Cu2O (cuprous oxide) [Pn-3m], migration of the nickel interstitial, path: the lowest for long-range travel, charge 0 | r2SCAN (remark: a rival form or path lies close; not checked against measurements) | pressure derivative of the migration barrier, dE_m/dP: -0.7 Å3 | lowest slope of migration energy vs. tensile biaxial strain in the (001) plane among hop orientations: -22 meV/% | maximum ∂E_m/∂ε_biax over orientations, (001) plane, tensile strain positive: 16 meV/% | lowest (signed) strain coefficient of the migration energy among orientations, under uniaxial tension along [110]: -50 meV/% | max. dE_m/dε over orientations (uniaxial stress ∥ [110], tensile ε > 0): 41 meV/%